DFT results

InAl$_{4}$As$_{2}$Sb$_{3}$ in Cm was studied in optB88-vdW, where its average electron effective mass equals 0.08 m_0.